[LDA] TiNi2Al9 (P-1): mean density of states in a window of roughly ±0.4 eV centred on E_F = 0.450 states/eV per atom
[PBEsol] La2Al2TeSe3 (Pm), on the lattice of La2Ga2TeSe3: lowest q = 0 optical phonon frequency ν_opt (minus sign if imaginary) = 77.78 cm^-1